DFT results

hydroxylated α-Al$_{2}$O$_{3}$(0001) surface with 15.3 bridging OH groups per nm², Nb atom (bonded to 5 O, and to O of the surface) of intact adsorbed Nb(OEt)5, at a coverage of 0.73/nm²
functional: HSE06 ΔSCF on r2SCAN+rVV10 geometries
remark: not checked against measurements; less sure, as electrons probably drifted into a level that the hole pulls down; less sure for a transition metal in a compound
core-level Nb 3d5/2 binding-energy shift (relative to Nb bonded to 5 O in gaseous Nb(OEt)5): -0.58 eV